formula  symmetry  system  functional  result
monoclinic GeNb3Si3Ta  Pm  +1.2% uniaxial strain along [001]  DFT (r2SCAN)  longest distance from Ta to its first shell of neighbours 2.795 Å; mean transverse strain -0.515 %
orthorhombic Ge2Si2TaTi  F222  -0.8% biaxial strain in the (001) plane  DFT (LDA)  longest distance from Ta to its first shell of neighbours 2.792 Å; strain normal to the (001) plane 0.362 %
HfTa2Nb3C6  Cm  +1.5% biaxial strain in the (100) plane  DFT (PBEsol)  longest distance from Ta to its first shell of neighbours 2.255 Å; strain normal to the (100) plane -1.044 %
orthorhombic AgCs2S4Ta  Fddd  +1% uniaxial strain along [001]  DFT (PBEsol)  longest distance from Ta to its first shell of neighbours 2.289 Å; mean transverse strain -0.212 %
orthorhombic Hf2O8TaW  Cmmm  -2% biaxial strain in the (001) plane  DFT (LDA)  longest distance from Ta to its first shell of neighbours 2.028 Å; strain normal to the (001) plane 2.158 %
orthorhombic O5Ta2  Pmmn  -0.5% biaxial strain in the (001) plane  DFT (PBE)  longest distance from Ta to its first shell of neighbours 2.212 Å; strain normal to the (001) plane 0.293 %
TiTaSi4  Amm2  -  DFT (PBEsol)  longest distance from Ta to its first shell of neighbours 2.918 Å
TaVWN3  Amm2  -2.4% uniaxial strain along [001]  DFT (r2SCAN)  longest distance from Ta to its first shell of neighbours 2.193 Å; mean transverse strain 0.530 %
Ti2Ta2NbVC6  Amm2  -1.5% uniaxial strain along [001]  DFT (r2SCAN)  longest distance from Ta to its first shell of neighbours 2.205 Å; mean transverse strain 0.281 %
HfTa2Nb4N7  Cm  +0.5% biaxial strain in the (001) plane  DFT (PBE)  longest distance from Ta to its first shell of neighbours 2.251 Å; strain normal to the (001) plane -0.451 %
monoclinic O8Ta3V  P2/m  +2% biaxial strain in the (001) plane  DFT (PBE)  longest distance from Ta to its first shell of neighbours 2.150 Å; strain normal to the (001) plane -2.437 %
orthorhombic C5HfTa2V2  Immm  +0.8% biaxial strain in the (010) plane  DFT (r2SCAN)  longest distance from Ta to its first shell of neighbours 2.291 Å; strain normal to the (010) plane -0.329 %